First-principles data

gaseous Al(SiCl3)Cl2, name: dichloro(trichlorosilyl)aluminium by binary-encounter-Bethe (BEB) theory on Hartree-Fock orbitals with an ωB97M-V threshold (remark: not checked against measurements) -> σ_ion (total, electron impact, 12 eV) 0.235 Å², σ_ion (total, electron impact, 15 eV) 1.85 Å², σ_ion (total, electron impact, 20 eV) 6.83 Å², σ_ion (total, electron impact, 30 eV) 13.5 Å², σ_ion (total, electron impact, 50 eV) 18.8 Å², σ_ion (total, electron impact, 70 eV) 19.7 Å²
amorphous InGaZnO4, In atom (bonded to 5 O and 1 H; to 6 O without the defect; 2.32 Å from the defect) at an O vacancy holding two H (charge +2; as one H on metal and a hydroxyl; the missing O was bonded to 3 In and 1 Zn; nearest metals In at 1.8 Å, Zn at 2.0 Å, In at 2.4 Å, In at 2.6 Å and Ga at 3.5 Å) by DFT-r2SCAN (remark: such values missed their lab check, which had only other elements; a learned potential made the glass; includes a lasting rearrangement of the glass) -> ¹¹⁵In quadrupolar coupling constant C_Q -195 MHz, η (EFG) 0.44
gas-phase dissociative electron attachment e⁻ + BMe2(NCO) → BMe2⁻ + NCO by CCSD(T)//ωB97X-D3(BJ) (remark: not checked against measurements) -> thermochemical threshold Eth(0 K) 5.70 eV
CH3CH(CH)NCHCNC(CH2)CH2 on Ni(111) by optB88-vdW//rev-vdW-DF2 (remark: the same calculation in rev-vdW-DF2 missed its lab check) -> E_f [CH4(g)/NH3(g)/H2(g) reference] 8.41 eV
GaN [P63mc], ordered alloy with Be on 1 of 8 Ga sites, wurtzite structure, neutral Ga7BeN8 cell of symmetry P3m1, in tension along [0001], other stresses relaxed by DFT-r2SCAN -> lateral strain ε_lat parallel to [2-1-10] at 1% axial extension -0.2 %, lateral strain ε_lat parallel to [2-1-10] at 2.5% axial extension -0.5 %, lateral strain ε_lat parallel to [2-1-10] at 5% axial extension -0.9 %, lateral strain ε_lat parallel to [2-1-10] at 7.5% axial extension -1.3 %, lateral strain ε_lat parallel to [2-1-10] at 8.8% axial extension -1.4 %, lateral strain ε_lat parallel to [2-1-10] at 9.4% axial extension -1.5 %
4H-SiC [P63mc], Hf on C's site, on the 2b site with 4 Si neighbours at a mean 1.88 Å, in the growth that favours it most, with chemical potentials relative to the elements of -1.65 eV for Hf and -0.52 eV for C by r2SCAN with HSE06 band edges (remark: not converged with the cell's size; the defect may not keep this charge in a larger cell; an unsure finite-size correction; not checked against measurements) -> ΔEf(q = +4) with the Fermi energy at the VBM 6.42 eV
dissociation of adsorbed BCl2 into adsorbed BCl and Cl on Mo(111) by optB88-vdW//rev-vdW-DF2 (remark: not checked against measurements) -> reaction energy at infinite separation of the adsorbed species -1.28 eV
transition state of the gas-phase reaction MoO2Br2 + HOSiH2OSiH2OH → MoO(OSiH2OSiH2OH)(OH)Br2, singlet path; path: proton relay through the neighboring OH; second reactant: a molecular model of a pair of neighbouring silanols; surface modeled: silica by ωB97X-D3(BJ) -> magnitude of the imaginary wavenumber 391 cm⁻¹, Σq_Hirshfeld (atoms of reactant 1) -0.15 e
gaseous SiCp, name: (cyclopentadienyl)silicon by PBE0-D3(BJ)//ωB97X-D3(BJ) (remark: not checked against measurements) -> vertical ionisation energy (VIE) 5.99 eV, adiabatic ionization energy (AIE) 5.02 eV
O interstitial in amorphous In-Zn-O (In:Zn = 1:3), at a site where it rests at charge 0 as a peroxide ion, with O bonded to Zn at 1.94 Å, In at 2.17 Å, and O bonded to Zn at 1.98 Å, In at 2.24 Å, In at 2.63 Å by HISS (remark: a learned potential made the glass; not checked against measurements, and a related check on crystals missed; a single hole may be bound too weakly; one site in one model; includes a lasting rearrangement of the glass) -> effective two-electron correlation energy (U_eff) -1.11 eV
Li interstitial in a-Al2SiO5, charge state +1, averaged over cells by HSE06 on r2SCAN geometries (remark: not checked against measurements; a learned potential made the glass) -> activation barrier for moving 10 Å from the ground-state site 1.44 eV
an isolated pair of neutral I and Pt atoms, lowest electronic state found, relative to the separate atoms by scalar-relativistic MP2 (remark: not checked against measurements) -> pair interaction energy at an interatomic distance of 0.45 Å 6143.7 eV, pair interaction energy at an interatomic distance of 0.5 Å 4441.1 eV, pair interaction energy at an interatomic distance of 0.7 Å 1439.8 eV, pair interaction energy at an interatomic distance of 0.8 Å 859.9 eV, pair interaction energy at an interatomic distance of 0.9 Å 534.2 eV, pair interaction energy at an interatomic distance of 1 Å 339.2 eV
the aqueous cleavage of the Ga-P bond of Ga(OH)2(H2O)-PH2 (a cluster model of GaP) by HBr, 3 further explicit waters, etchant at 1 mol/L, its parts already together, a path on which the metal first binds the new group by ωB97M-V/C-PCM//B3LYP-D4 (remark: this method missed its lab check; includes the metal's uptake of water; the metal may hold too few waters) -> ΔG of the reactant complex vs. separated reactants (25 °C) -36.4 kJ mol⁻¹, G(TS1) − G(separated reactants) for Ga–Br formation at 25 °C -26.2 kJ mol⁻¹, free energy of intermediate 1 (bond not yet cleaved, new ligand other than water bound to the metal) at 25 °C with respect to the separated reactants -60.2 kJ mol⁻¹, Gibbs free energy of TS2 (3 H transfers) relative to the separated reactants at 25 °C 12.1 kJ mol⁻¹, G(INT2) − G(separated reactants) at 25 °C (bond intact, new non-aqua ligand on the metal) -38.5 kJ mol⁻¹, Gibbs free energy of the product complex relative to the separated reactants at 25 °C -55.8 kJ mol⁻¹
gaseous ScBr, name: scandium monobromide by B2GP-PLYP-D3(BJ)//ωB97X-D3(BJ) (remark: the singlet is spin-contaminated, so the true gap may differ much; a ground state's spin is unsure) -> E(singlet) − E(triplet) 0.00 eV
AlH2(dmap) adsorbed on Al/Ni-terminated NiAl(110), dmap: 1-dimethylamino-2-propoxide by detailed balance with unit sticking on rev-vdW-DF2 (remark: this method missed its lab check on binding energies) -> lg(k_des/s⁻¹) at T = 200 °C -4.3, lg(k_des/s⁻¹) at T = 300 °C -0.5, lg(k_des/s⁻¹) at T = 400 °C 2.2
titanium nitride (TiN) [#225], Co interstitial by DFT-r2SCAN (remark: not checked against measurements) -> Co defect formation energy (reference: elemental bulk Co) 6.16 eV